Computed values

With r²SCAN, we obtain for hexagonal PtAu3 in P-6m2, No. 187 a states at Fermi level with spin-orbit coupling of 0.40 per eV per atom.

With r²SCAN, we obtain for monoclinic SrCu2GeS4 in C2, No. 5 an energy above hull of 38 meV/atom, a cohesive energy of 4.07 eV/atom and a density of 4.07 g/cm³. Experimentally, SrCu2GeS4 (trigonal) has a density of 4 g/cm³ (directly measured density).

With r2SCAN+rVV10, we obtain for Rb6PbCl8 in R-3 a volume of 33.3 Å³ per atom.

With r²SCAN, we obtain for cubic ScHfNiRh in F-43m, No. 216 a nearest neighbours (Hf–Ni) of 2.77 Å, a nearest neighbours (Hf–Rh) of 2.77 Å and a nearest neighbours (Sc–Ni) of 2.77 Å.